DFT results

Calculations on the F<sub>O</sub>–Va<sub>Al</sub> complex in alpha-Al<sub>2</sub>O<sub>3</sub> (charge -1, spin 1/2, about C1 symmetry, nucleus: Al with 6 O at 1.82 to 2.01 Å, 1.87 Å from the atom with the most spin) with DD-PBE0 on HSE06 geometries (remark: the isotropic part lacks core polarization) yield an isotropic hyperfine parameter a for ²⁷Al of -20.3 MHz and a b(²⁷Al) = (A<sub>∥</sub> − A<sub>iso</sub>)/2 of 1.34 MHz.